With hybrid DFT (HSE06), we obtain for Ti on Zr's site in monoclinic ZrO2 (space group P21/c) (charge -1, spin 1/2, about C1 symmetry, nucleus: Ti with 7 O at 2.03 to 2.34 Å, part of the defect and with the most spin) (remark: transition-metal guests' couplings missed their lab check; much of the isotropic part may be the PAW potential's error; the orbital term is left out, and may be large) a principal titanium-47 hyperfine parameter closest to zero of 14.1 MHz, a ⁴⁷Ti hyperfine matrix eigenvalue with the second-largest absolute value of 39.3 MHz, a largest-magnitude principal value of the ⁴⁷Ti hyperfine tensor of 76.5 MHz and a core contribution to A_iso(⁴⁷Ti) of 61.5 MHz.

Calculations on Sc on Ti's site in anatase TiO2 (space group I41/amd) (charge 0, spin 1/2, about C2v symmetry, nucleus: Ti with 6 O at 1.83 to 2.09 Å, 2.09 Å from the atom with the most spin, mean of 2 alike) with hybrid DFT (HSE06) (remark: a lower, rearranged state exists) yield a principal titanium-47 hyperfine parameter closest to zero of 2.65 MHz, a ⁴⁷Ti hyperfine matrix eigenvalue with the second-largest absolute value of 3.12 MHz, a largest-magnitude principal value of the ⁴⁷Ti hyperfine tensor of 3.24 MHz and a core contribution to A_iso(⁴⁷Ti) of -1.10 MHz.

Calculations on the N_O-Ti_Mg complex in magnesium oxide (MgO) (charge 0, spin 1/2, about C4v symmetry, nucleus: Ti with 1 N at 1.89 Å and 5 O at 2.13 to 2.20 Å, part of the defect and with the most spin) with hybrid DFT (HSE06) (remark: transition-metal guests' couplings missed their lab check; much of the isotropic part may be the PAW potential's error; the orbital term is left out, and may be large) yield a principal titanium-47 hyperfine parameter closest to zero of 32.6 MHz, a ⁴⁷Ti hyperfine matrix eigenvalue with the second-largest absolute value of 32.6 MHz, a largest-magnitude principal value of the ⁴⁷Ti hyperfine tensor of 83.0 MHz and a core contribution to A_iso(⁴⁷Ti) of 58.7 MHz.

With hybrid DFT (HSE06), we obtain for Na on Sr's site next to Sc on Ti's site in tetragonal SrTiO3 (space group I4/mcm) (charge -1, spin 1/2, about C1 symmetry, nucleus: Ti with 6 O at 1.86 to 2.07 Å, 2.05 Å from the atom with the most spin) (remark: this charge is never the stable one; some of the distortion may be the host's own) a principal titanium-47 hyperfine parameter closest to zero of 3.14 MHz, a ⁴⁷Ti hyperfine matrix eigenvalue with the second-largest absolute value of 3.68 MHz, a largest-magnitude principal value of the ⁴⁷Ti hyperfine tensor of 3.88 MHz and a core contribution to A_iso(⁴⁷Ti) of -1.46 MHz.

Calculations on the Sc_Al-Ti_Al complex in aluminum nitride (AlN) (charge -1, spin 1, about Cs symmetry, nucleus: Ti with 4 N at 2.03 to 2.22 Å, part of the defect and with the most spin) with hybrid DFT (HSE06) (remark: transition-metal guests' couplings missed their lab check; much of the isotropic part may be the PAW potential's error; the orbital term is left out, and may be large) yield a principal titanium-47 hyperfine parameter closest to zero of 14.3 MHz, a ⁴⁷Ti hyperfine matrix eigenvalue with the second-largest absolute value of 28.1 MHz, a largest-magnitude principal value of the ⁴⁷Ti hyperfine tensor of 29.5 MHz and a core contribution to A_iso(⁴⁷Ti) of 40.2 MHz.

With hybrid DFT (HSE06), we obtain for Mg on Hf's site next to Ti on Hf's site in monoclinic HfO2 (space group P21/c) (charge -1, spin 1/2, about C1 symmetry, nucleus: Ti with 7 O at 1.78 to 2.40 Å, part of the defect, 4.2 Å from the atom with the most spin) (remark: transition-metal guests' couplings missed their lab check; this charge is never the stable one) a principal titanium-47 hyperfine parameter closest to zero of 0.00 MHz, a ⁴⁷Ti hyperfine matrix eigenvalue with the second-largest absolute value of 0.02 MHz, a largest-magnitude principal value of the ⁴⁷Ti hyperfine tensor of -0.13 MHz and a core contribution to A_iso(⁴⁷Ti) of -0.03 MHz.